DFT results

At the HSE06 ΔSCF on r2SCAN+rVV10 geometries level, a surface Hf atom (bonded to 6 O, and to N of the adsorbate; 1.0 Å below the adsorbate-free surface's top heavy atom) beside the adsorbed product of the step O-H* + Sn(NMe2)4 → O-Sn(NMe2)3* + HNMe2 on surface-hydroxylated m-HfO2(001) (7.6 OH_br/nm²) (surface concentration Γ = 0.95 nm⁻²) (remark: its lab check passed, but had no case like this; the product may have lower forms; less sure for a transition metal in a compound) shows a ΔE_B(Hf 4f7/2) relative to the substrate line of -0.04 eV.